When a two-dimensional crystal of InBr is calculated with r2SCAN meta-GGA, the E$_{vac}$ − E$_{VBM}$ is 5.38 eV.

When CaCoF$_{4}$ (space group #65) is calculated with PET-OMat-S (machine-learned potential), the minimum optical phonon frequency ω$_{min}$ at the Γ point (imaginary modes negative) is 34.60 cm^-1.

We ran DFT (PBE) on a sheet of HfTaSe2Te2 (remark: doubtful) and found that its WF is 4.36 eV.

We ran DFT (PBEsol) on Sr2HfTiO6 (space group P4/mmm) (+1.5% biaxial strain in the (001) plane) and found that its mean atomic volume is 13.1 Å³/atom.